Task: estimate the HSE result for the C-N pair (C_Ge–N_Ge) in Ge-I (at the measured lattice, charge -2, spin 1/2, about C1 symmetry, nucleus: Ge with 3 Ge at 2.49 to 2.54 Å, 3.22 Å from the atom with the most spin) (remark: probably depends on the cell's size; rough, as it's sensitive to the k-mesh; the isotropic part lacks core polarization).
Answer: ⁷³Ge isotropic HF parameter a -145 MHz and b(⁷³Ge) (hyperfine tensor with A∥ = a + 2b) -5.32 MHz

Q: What does r2SCAN on HSE06 geometries give for the Ge-Zn pair (Ge_Al–Zn_Al) in wurtzite AlN (charge -1, spin 1/2, about C1 symmetry, nucleus: Ge with 4 N at 1.90 to 2.00 Å, part of the defect and with the most spin) (remark: this charge is never the stable one; the isotropic part lacks core polarization)?
A: The ⁷³Ge isotropic HF parameter a is -512 MHz and the b(⁷³Ge) (hyperfine tensor with A∥ = a + 2b) is -9.04 MHz.

Q: What does PBEsol on HSE06 geometries give for As at the Ge position in rutile GeO2 (charge 0, spin 1/2, about D2h symmetry, nucleus: Ge with 6 O at 1.86 to 1.91 Å, 3.45 Å from the atom with the most spin, mean of 4 alike) (remark: this charge is never the stable one; the isotropic part lacks core polarization)?
A: The ⁷³Ge isotropic HF parameter a is -25.4 MHz and the b(⁷³Ge) (hyperfine tensor with A∥ = a + 2b) is -0.20 MHz.